At the r²SCAN+rVV10 level, a Pd-for-Al substitution in AlMn₂B₂ MAB phase (1 out of 5) shows an electronic DOS in a window of about ±0.4 eV centered on the Fermi energy of 0.453 states/eV per atom, a spin polarization ratio near the Fermi energy of -29.41 %, a M_tot per cell of 26.85 μ_B and a maximum site-projected spin moment of 2.815 μ_B.
According to r²SCAN+D3(BJ)-ATM, 4Hb-TaS₂ (P6₃/mmc) has an electronic DOS in a window of about ±0.4 eV centered on the Fermi energy of 0.509 states/eV per atom.
According to r2SCAN, an In-for-Mg substitution (site 2 of 4) in Ag₄Mg₇Ca₃ (C2/m) (1 out of 21) has an electronic DOS in a window of about ±0.4 eV centered on the Fermi energy of 0.491 states/eV per atom.
According to r2SCAN, a Fe-for-Ni substitution (site 3 of 4) in Al₂Ni₉Mo (P4/mmm) (1 out of 36) has an electronic DOS in a window of about ±0.4 eV centered on the Fermi energy of 0.640 states/eV per atom, a spin polarization ratio near the Fermi energy of -9.94 %, a M_tot per cell of 3.384 μ_B and a maximum site-projected spin moment of 2.917 μ_B.
At the PBEsol level, neutral Ta on the Rh site (next to 4 Rh, 4 Ta and 4 Ti) in Rh₃TaTi₂ (P4/mmm) (24-site supercell) shows an electronic DOS in a window of about ±0.4 eV centered on the Fermi energy of 0.957 states/eV per atom.
According to rVV10, a Nb-for-Mo substitution in CuPt₂Mo (P4/mmm) (1 out of 8) has an electronic DOS in a window of about ±0.4 eV centered on the Fermi energy of 0.599 states/eV per atom.
According to r²SCAN+SOC, V₆GeSb (Pm3̄) has an electronic DOS in a window of about ±0.4 eV centered on the Fermi energy of 1.068 states/eV per atom.
At the HSE06 level, SnNbS₂Se₂ (C2/m) shows an electronic DOS in a window of about ±0.4 eV centered on the Fermi energy of 0.261 states/eV per atom.
At the HISS level, SnTi₄C₂Se (P6̄m2) shows an electronic DOS in a window of about ±0.4 eV centered on the Fermi energy of 0.327 states/eV per atom.
At the BEEF-vdW level, an I-for-S substitution in Zr₂PS₂ (R3̄m) (1 out of 14) shows an electronic DOS in a window of about ±0.4 eV centered on the Fermi energy of 0.338 states/eV per atom.
According to WC, Fe substituting for In in L12 Pt3In (Pm-3m) (1 in 8) has an electronic DOS in a window of about ±0.4 eV centered on the Fermi energy of 0.705 states/eV per atom, a spin polarization ratio near the Fermi energy of 1.58 % and a maximum site-projected spin moment of 3.398 μ_B.
At the r2SCAN level, MoHf₂₀Ge₁₁ (Amm2) shows an electronic DOS in a window of about ±0.4 eV centered on the Fermi energy of 0.532 states/eV per atom.
According to OFR2, Au₂LaGe₂ (I4/mmm) has an electronic DOS in a window of about ±0.4 eV centered on the Fermi energy of 0.296 states/eV per atom.
At the r²SCAN+D3(BJ) level, the neutral S vacancy in TaMoS₂Se₂ (P6̄m2) (24-site supercell) shows an electronic DOS in a window of about ±0.4 eV centered on the Fermi energy of 0.193 states/eV per atom.
According to WC, In₃Au₁₂Cr (P4/mmm) has an electronic DOS in a window of about ±0.4 eV centered on the Fermi energy of 0.366 states/eV per atom, a spin polarization ratio near the Fermi energy of -0.05 % and a maximum site-projected spin moment of 3.829 μ_B.
According to PBEsol, a Cu-for-Ni substitution in Al₃NiTa₂ (R3̄m) (1 out of 4) has an electronic DOS in a window of about ±0.4 eV centered on the Fermi energy of 0.496 states/eV per atom.